DFT results

- α-cristobalite SiO2(101) surface with 4.9 single silanol groups per nm², band of the bend of OH bonded to La and Si (mixed with the Si-O stretch of OH bonded to La and Si; the 2nd highest in wavenumber of 3 such; one mode per cell) at the reacting site after the step La-O-H* + HfCl4 → La-O-HfCl3* + HCl (earlier: LaCp3 binds at O-H and loses Cp as CpH, then H2O replaces the grafted group's Cp with OH, releasing CpH (twice)), 1.6 nm² cell: r2SCAN+rVV10 (remark: the product may have lower forms) relative weight of the specified vibration in the band 54 %